First-principles data

* a-InZnO (In:Zn = 2:1), In atom (bonded to 6 O at 2.05 to 2.39 Å), pristine structure from quench run 1: r2SCAN with semicore states (remark: such values missed their lab check, which had only other elements; a learned potential made the glass) C_Q (e²qQ/h) of ¹¹⁵In -298 MHz
* O on N's site in a stack of amorphous SiO2 between TaN(001) electrodes with 4.0 more O per nm², in the electrode's outer plane at interface 1, at a site bonded to 5 Ta, 8.0×10¹³ per cm²: LAK (remark: one site in one model; not checked against measurements) E^f at EF of the metal electrode, vs. O₂ and N₂ molecules -1.82 eV
* otherwise H-covered Si(001)-2×1, reaction SiH2Cl2(g) → SiH2Cl* + Cl* (dissociative adsorption; SiH2Cl goes to the Sn atom and Cl to the Si atom) at the two atoms of one dimer (bare Si and bare Sn), 2.36 nm² cell: transition-state theory on HSE06-D3(BJ)//r2SCAN+rVV10 with a ωB97M-V cluster correction (remark: r2SCAN+rVV10 missed its lab check on barriers; a barrierless path may exist) log10 of the rate in s⁻¹ per unoccupied site for gas-phase reactant at 1 Torr crossing the barrier at 400 °C 1.1, log10 of the rate in s⁻¹ per unoccupied site for gas-phase reactant at 1 Torr crossing the barrier at 600 °C 1.2, log10 of the rate in s⁻¹ per unoccupied site for gas-phase reactant at 1 Torr crossing the barrier at 800 °C 1.3, log10 of the rate in s⁻¹ per unoccupied site for gas-phase reactant at 1 Torr crossing the barrier at 1000 °C 1.5, log10 of the rate coefficient in s⁻¹ for crossing the barrier out of the adsorbed state at 400 °C 8.2, log10 of the rate coefficient in s⁻¹ for crossing the barrier out of the adsorbed state at 600 °C 9.1
* a-GaZnO (Ga:Zn = 5:1), Ga atom (bonded to 5 O at 1.87 to 2.09 Å), pristine structure from quench run 1: HSE06 on r2SCAN geometries (remark: such values missed their lab check; a learned potential made the glass) ⁷¹Ga quadrupolar coupling constant C_Q -25.3 MHz
* clean NiSi(010) (Pnma setting, b the shortest axis), F atom (in FSi; bonded to Si) of reacted SiF2 (split into FSi (on Ni and Si) and F (on Si)), at a coverage of 0.89/nm²: PBEsol ΔSCF on r2SCAN+rVV10 geometries (remark: its lab check passed, but had no case like this; the thin slab distorts; the surface is metastable, as it has a lower form; other products may be lower) F 1s BE (vs. EF, one-point calibration to experiment) 685.05 eV
* O-vacancy defect close to the Al₂O₃-on-GaAs(001) interface (GaAs termination: Ga), 1.1 Å into the amorphous Al2O3 from interface 1, the upper cation-terminated (001) face of GaAs against Al2O3, total charge +1, reaction: H in the O vacancy → the vacancy + H on a nearby anion: HISS (remark: one path at one site in one model; not checked against measurements) activation energy of the forward reaction 1.51 eV, Ea,rev 0.70 eV, ΔE = E_final − E_initial 0.81 eV
* the reaction CH2CHCHO* + O* → CH2CHCO* + OH* on Ru(0001): optB88-vdW//rev-vdW-DF2 (remark: the same calculation in rev-vdW-DF2 missed its lab check) ETS − EIS, with the reactants adsorbed separately as the initial state 1.56 eV
* anatase TiO₂/HfO₂ (100) superlattice, 1 and 1 cation planes in turn, stress-free, space group P21/m, the ideal anatase cell's axes: PBEsol on r2SCAN+rVV10 geometries (remark: not checked against measurements) average BEC of Hf along a 5.12 e, mean Hf BEC along b 5.17 e, average Born effective charge of Hf along the c axis 5.53 e, average BEC of Ti along a 5.83 e, mean Ti BEC along b 6.15 e, average Born effective charge of Ti along the c axis 4.84 e
* amorphous Al₂O₃ film surface with an areal OH density of 7.2/nm², reaction O-H* + SiMe3(OMe) → O-SiMe3* + MeOH (SiMe3(OMe) = methoxytrimethylsilane), 1.11 nm² surface unit cell: r2SCAN+rVV10 (remark: not checked against measurements; one patch of a glass that a learned potential made; the slab has a lower form) ΔEr for forming the adsorbed products from the non-interacting reactants -0.66 eV, ΔEr for non-interacting reactants going to non-interacting products 0.13 eV, ΔE, separated reactants → separated products, annealed surface 0.03 eV, desorption energy of the gaseous by-product 0.80 eV
* gas-phase dissociative electron attachment e⁻ + tBuBr → CH3CBrCH3 + CH3⁻, parent molecule: tert-butyl bromide: PBE0-D3(BJ)//ωB97X-D3(BJ) (remark: not checked against measurements) thermodynamic threshold energy at 0 K 3.61 eV
* isolated neutral I–Ta atom pair, zero of energy at infinitely separated atoms, lowest electronic state obtained: scalar-relativistic CCSD(T) (remark: not checked against measurements; lacks spin-orbit coupling, which matters here) interatomic potential at 1.8 Å 9.656 eV, interatomic potential at 2.2 Å -1.284 eV
* Cl-covered Si(001)-2×1, band of the umbrella of GeH3 bonded to Ge (one mode per cell) at the reacting site after the step GeH4(g) + Cl* → GeH3* + HCl(g) (at a surface Ge atom next to Si), 2.4 nm² cell: r2SCAN+rVV10 (remark: not checked against measurements; this method's intensities are noisy on Si and Ge, and weak ones by twofold or more; the product may have lower forms) absolute IR intensity A per cell (E-field perpendicular to the surface) 63 km/mol
* amorphous silicon oxycarbide with 9% C and no H (modelled as Si42C10O64), one Kr atom: PBE0-D3(BJ) on r2SCAN+rVV10 geometries (remark: not checked against measurements; the glass is a bond-switching model) energy barrier for permeation from the gas phase to the highest saddle point on the most favourable path through the glass, median across 5 simulation cells 1.30 eV, median migration energy Em of 5 model cells (deepest site to the peak of the lowest-barrier path across the glass) 1.65 eV
* gas-phase dissociative ionization e⁻ + AlMe2(NMe3) → AlMe(NMe3) + CH3⁺ + 2 e⁻: CCSD(T)//ωB97X-D3(BJ) (remark: not checked against measurements) thermodynamic threshold energy at 0 K 12.12 eV
* the reaction Rh(CH2CHCH2)(CO)2* → Rh(CO)2* + CH2CHCH2* on Al/Rh-terminated RhAl(110): optB88-vdW//rev-vdW-DF2 (remark: the same calculation in rev-vdW-DF2 missed its lab check) reaction barrier measured from the adsorbed reactant 0.51 eV, transition-state energy relative to the gas-phase reactant -2.38 eV
* one N atom replacing one O atom in amorphous In-Zn oxide (In:Zn atomic ratio 1:2), at an O site originally bonded to Zn at 1.93 Å, Zn at 2.07 Å, Zn at 2.07 Å, Zn at 2.15 Å, Zn at 2.16 Å: DD-PBE0 (remark: a learned potential made the glass; not checked against measurements, and a related check on crystals missed; a single hole may be bound too weakly; one site in one model) effective Hubbard correlation energy U of the defect -0.36 eV
* Cu1 Ga1 Zr1 (P6₃/mmc), geometry optimized at the r²SCAN level: HSE06 hybrid DFT (remark: the lattice has imaginary phonons at 295 K in one or more functionals) ρ₀λ product along a (constant mean free path approximation) 13.4 ×10⁻¹⁶ Ω m², product of bulk resistivity and electron mean free path for current along c, with constant mean free path 10.4 ×10⁻¹⁶ Ω m², ρ0λ from the directionally averaged conductivity in the constant-mean-free-path approximation 12.2 ×10⁻¹⁶ Ω m²
* hexagonal BN, Hᵢ-Va_B pair, at the measured lattice, charge -1, spin 1/2, about C2v symmetry, nucleus: B with 3 N at 1.44 to 1.45 Å, 3.78 Å from the atom with the most spin, mean of 2 alike: r2SCAN on HSE06 geometries nuclear quadrupole coupling constant of ¹¹B 3.71 MHz, Voronoi spin population of the atom 0.004 electrons
* Cu1 Hf5 Sb3 (P6₃/mcm), geometry optimized at the r²SCAN level: LAK ρ₀λ product along a (constant mean free path approximation) 33.1 ×10⁻¹⁶ Ω m², product of bulk resistivity and electron mean free path for current along c, with constant mean free path 13.3 ×10⁻¹⁶ Ω m², ρ0λ from the directionally averaged conductivity in the constant-mean-free-path approximation 22.2 ×10⁻¹⁶ Ω m²
* low quartz (SiO₂), Nᵢ defect, charge -2, spin 1/2, about C1 symmetry, nucleus: O with 2 Si at 1.59 to 1.62 Å, 3.1 Å from the atom with the most spin: PBEsol on HSE06 geometries (remark: this charge is never the stable one) ¹⁷O isotropic hyperfine coupling constant -3.53 MHz, ¹⁷O anisotropic HFCC A_aniso (A∥ = A_iso + 2A_aniso) -0.74 MHz, quadrupolar coupling constant χ of oxygen-17 -5.28 MHz, Voronoi spin population of the atom 0.006 electrons
* gas-phase reaction AlH2(SH) → AlH2 + SH: ωB97M(2)//PBE0-D3(BJ) (remark: not checked against measurements) bond dissociation enthalpy, ΔH_298 407.8 kJ/mol
* low-density non-crystalline InGaZnO₄ (mass density 5.24 g/cm³), O atom (bonded to 1 Ga and 2 Zn at 1.86 to 1.95 Å), pristine structure from quench run 2: LAK on r2SCAN geometries (remark: such values missed their lab check; a learned potential made the glass) ¹⁷O NMR quadrupolar coupling parameter C_Q -3.12 MHz
* Σ5 (430)/(100)[001] asymmetric tilt grain boundary in CsCl-type RuAl: DFT (PBEsol) (remark: not checked against measurements; may depend on the cell's size) work of separation into two free surfaces 3.80 J m⁻²
* near-interface indium vacancy in a-Al₂O₃/a-In₃GaZn₂O₈, 2.3 Å from interface 1 on the amorphous In₃GaZn₂O₈ side: r2SCAN meta-GGA (remark: one site in one model; the glass itself may hold the carrier; the defect moves or rebonds away from this site; includes a wider rearrangement of the stack; the same calculation in HSE06 missed its lab check) E(+2/+1) − EV, with EV of amorphous In₃GaZn₂O₈ 0.14 eV